Computed values

Calculations on N2O(ads) → NO(ads) + N(ads) on Ru(0001) at a CH2CHCH2 precoverage of 2.9 nm⁻² (simulation cell of 1.02 nm² in the surface plane) with optB88-vdW//rev-vdW-DF2 (remark: the same calculation in rev-vdW-DF2 missed its lab check on clean surfaces' barriers; the clean surface's value is doubtful) yield a ΔEa,app (covered − clean), with gas-phase reference states of -0.28 eV.
Calculations on a Li interstitial defect (Li_i) in α-GeSe [Pnma, orthorhombic] (each chemical potential set to the energy per atom of the pure element) with r²SCAN+rVV10 with HSE06 band edges (remark: a lower state may be missing; not checked against measurements) yield a formation energy with the Fermi level at midgap of -0.74 eV and a favoured charge state with the Fermi energy at the middle of the band gap of 1 e.
Calculations on penetration of atomic fluorine into the silicon-terminated (021) surface of ZrSi2 (c < a < b setting, F at 1.6 nm⁻², most stable surface site → most stable subsurface site ≤ 2.58 Å deep) with BEEF-vdW + harmonic transition-state theory on rescaled rev-vdW-DF2 geometries and vibrations (remark: not checked against measurements) yield a log₁₀(k/s⁻¹) at 200 °C of -18.4, a log₁₀(k/s⁻¹) at 300 °C of -13.0 and a log₁₀(k/s⁻¹) at 400 °C of -9.2.
With r²SCAN, we obtain for Li migration by the interstitial mechanism in Nb [Im-3m] (remark: not checked against measurements) a solution energy at the highest saddle point, relative to bulk Li of 3.36 eV.